First-principles data

Within HSE, Si substituting for Al in Sc3AlN4 (P2/m) (1 in 4) is found to have a calculated largest energy gap near the Fermi level of 1.306 eV and a calculated energy separation between the highest filled and lowest empty states of 0.000 eV. Within GGA-PBEsol, Li4Hf3TiRh4Pb4 (P-43m) is found to have a compression modulus of 131 GPa.